compound  symmetry  system  method  remark  net moment [μB/atom]
dimanganese trioxide (Mn2O3)  #167  -  r2SCAN  doubtful: this method may have relaxed the cell to another structure than the given one  0.40
Fe4RuV5  #123  -  MGGAC  doubtful  0.35
Ag8V  #139  in the ferromagnetic phase  r2SCAN  -  0.40
CuNa2F4  #14  +2.4% (010) biaxial strain  rSCAN  -  0.14